Q: What does WC give for WIr2Ga (space group P4/mmm)?
A: The N(E) within ~0.4 eV of E_F is 0.386 states/eV per atom.

Q: What does PBEsol give for Ta₃Ti₃WIr₅ (space group Cmm2) (1/1 SL)?
A: The N(E) within ~0.4 eV of E_F is 0.672 states/eV per atom.